Simulation summary

HSE gives SnGe3O6 (#146) a computed energy band gap of 3.89 eV. GGA-PBEsol gives PdAu (R-3m) (+1.5% biaxial strain in the (11-20) plane) a computed energy band gap of 0.00 eV. PBE0 predicts that HgMgTe2 (P63mc) has a computed energy band gap of 1.66 eV. GGA-PBEsol predicts that In2Cu2BiSb (#115) has a computed energy band gap of 0.00 eV. HSE gives TiPt4SSe9 (P3m1) a computed energy band gap of 0.00 eV. HSE06+D3 gives C10H14O4Pt (P-1) a computed energy band gap of 3.62 eV. WC predicts that Fe13Ga3 (Amm2) has a computed energy band gap of 0.00 eV. evGW@r2SCAN predicts that CaWSe4 (#88) has a computed energy band gap of 1.71 eV. DD-r2SCANH predicts that EuI2 (#62) has a computed energy band gap of 3.17 eV. GGA-PBEsol predicts that Ru13Sn3 (#221) (in the Fe13Sn3 lattice) has a computed energy band gap of 0.00 eV. HSE06+D3 predicts that Ag4SeF2 (#139) (in the Ag4SF2 lattice) has a computed energy band gap of 1.95 eV. DFT-LDA predicts that MnCo3Ga2 (#164) (under an applied pressure of 1.5 GPa) has a computed energy band gap of 0.00 eV.